Calculated properties

1. TaVB$_3$ (Cmcm): r2SCAN energy of formation -0.81 eV/atom
2. SnC6Si (I-4): LDA mean electron mass 0.72 m_e
3. K$_2$Cu$_2$Si$_3$C (I4mm): MS2 (remark: doubtful: it includes the strain energy of another functional's geometry) energy of formation 0.81 eV/atom
4. RhZnSb (F$\bar{4}$3m): r2SCAN computed band gap 0.00 eV
5. Cs3HSe2O8 (C2/m): HISS computed band gap 7.13 eV
6. Sr$_3$Mg$_4$La (P4/mmm), substitutional Ca impurity at the Sr site ($\mathrm{Ca_{Sr}}$) (8-fold site), site fraction 1/12: PBEsol substitution energy -0.01 eV
7. CuIrS$_2$(11$\bar{2}$0) slab (R$\bar{3}$m), film thickness 7.1 Å: HSE12s ionization energy 5.82 eV
8. Nb$_3$Au (Pm$\bar{3}$n), substitutional Ga impurity at the Au site ($\mathrm{Ga_{Au}}$), site fraction 1/8: PBEsol substitution energy -0.58 eV
9. MnAl (manganese aluminum), slab model of the (100) surface, thickness: approx. 8 Å, indexing: ordered cell, substitution: Ga for outermost Al: LDA work function 4.90 eV
10. Zn$_2$SiO$_4$ (zinc silicate) (R$\bar{3}$), substitutional Mg impurity at the Zn site ($\mathrm{Mg_{Zn}}$) (site 2 of 2), site fraction 1/12: PBEsol substitution energy -2.67 eV
11. Ta$_5$Rh$_4$Pd(101) slab (P4/mmm), film thickness 5.6 Å: r2SCAN work function 4.24 eV
12. HfSi$_2$ (hafnium disilicide) (C2/c), substitutional Sb impurity at the Si site ($\mathrm{Sb_{Si}}$) (next to 4 Hf and 4 Si), site fraction 1/20: PBEsol density of states within about 0.4 eV of the Fermi level 0.305 states/eV per atom
13. Ca$_2$MgS$_3$ (P$\bar{3}$m1): PET-OMat-S (machine-learned potential) shear modulus (Hill average) 39.29 GPa, Young's modulus (Hill average) 97.29 GPa, elastic constant C11 110.5 GPa, elastic constant C12 37.26 GPa, elastic constant C13 36.63 GPa, elastic constant C33 115.1 GPa
14. FeCoNi$_3$(100) slab (I4mm), film thickness 7.4 Å: EAM (force field) surface energy 2.03 J/m2
15. Ni$_7$As$_2$Te (I4/mmm): r2SCAN lattice constant a 3.831 Å, lattice constant c 17.78 Å, density 8.758 g/cm³, mean distance to the nearest neighbour 2.385 Å, shortest distance between two atoms 2.323 Å
16. Al4C3 (C2/m): PBEsol (remark: doubtful: it relaxed to a cell whose proportions differ from the given one's by over 8%) onset of strong absorption (10 per μm) 3.252 eV, reflectance at 589 nm 27.00 %, refractive index at 589 nm 3.163, extinction coefficient at 589 nm 0.011, refractive index at 193 nm 2.379, extinction coefficient at 193 nm 2.016; vs observed: Al4C3 (phase not stated): refractive index 2.7 (at 589 nm, hexagonal)
17. Sr$_2$GeO$_4$ (strontium orthogermanate) (Fddd), (010) surface, film thickness 10.4 Å: MACE-MPA-0 (machine-learned potential) surface energy 0.96 J/m2
18. Sc$_3$Mn$_2$PdGe$_3$(010) slab (Amm2), film thickness 5.6 Å: r2SCAN (remark: not the ground state) net moment 1.03 μB/atom
19. Cu$_2$HfSe$_3$ (P2$_1$/m), two-dimensional crystal, 2L: r2SCAN+D3(BJ) ionization energy 4.95 eV
20. CaZnIn$_2$N$_2$ (Imma): GAM (remark: doubtful) density of states within about 0.4 eV of the Fermi level 0.219 states/eV per atom
21. KOsF$_6$ (potassium hexafluoroosmate(V)) (R$\bar{3}$), (11$\bar{2}$0) surface, film thickness 7.5 Å: PBEsol electron affinity 5.85 eV
22. Ba$_3$CuIn (C2/m), neutral Ba vacancy ($\mathrm{V_{Ba}}$) (4-fold site), 30-atom simulation cell: r2SCAN+D3(BJ)-ATM (remark: doubtful: a reported test of magnetic order or of stability may not show what is said of it) density of states within about 0.4 eV of the Fermi level 0.906 states/eV per atom
23. Ti$_6$TaSiC$_4$ (P$\bar{6}$m2), neutral Ta vacancy ($\mathrm{V_{Ta}}$), 48 atoms per supercell, pure elements as reference: LDA (remark: doubtful: it includes the strain energy of another functional's geometry) defect formation energy 2.56 eV
24. Nb$_3$W$_4$Mo$_4$ (C2/m): PET-OMat-S (machine-learned potential) (remark: without LO-TO splitting) top optical phonon 249 cm-1
25. chalcopyrite cadmium germanium arsenide, substitutional Nb impurity at the Cd site ($\mathrm{Nb_{Cd}}$), site fraction 1/10: r2SCAN lattice constant a 5.961 Å, lattice constant c 11.37 Å, mean distance from the doped site to its 4 nearest neighbours 2.527 Å, change in volume per atom 0.002 %
26. Y$_6$Zn$_5$Sn (C2/m), substitutional In impurity at the Zn site ($\mathrm{In_{Zn}}$) (site 2 of 3), site fraction 1/10: r2SCAN density of states within about 0.4 eV of the Fermi level 0.633 states/eV per atom
27. IrCoF₆ (R3̄), iron-on-cobalt substitution (Fe_Co), site fraction 1/4: PBEsol substitution energy -1.18 eV
28. Zr$_2$Ge(100) slab (I4/mmm), film thickness 5.8 Å: optPBE-vdW work function 3.71 eV
29. Hf$_2$TaMoSi$_2$ (Pmc2$_1$): PBEsol density of states within about 0.4 eV of the Fermi level 0.307 states/eV per atom
30. Ca$_2$LaNbO$_6$ (Pc), substitutional Cl impurity at the O site ($\mathrm{Cl_{O}}$) (site 6 of 6), site fraction 1/24: r2SCAN+rVV10 net spin moment of the cell 1 μB, largest spin moment on one atom 0.447 μB
31. NbSi$_3$C$_4$ (Pm): LDA density of states within about 0.4 eV of the Fermi level 0.219 states/eV per atom
32. ZnBe₂BaB₂O₆F₂ (No. 147): PBEsol computed widest gap near the Fermi level 5.198 eV, computed gap between filled and empty levels 5.198 eV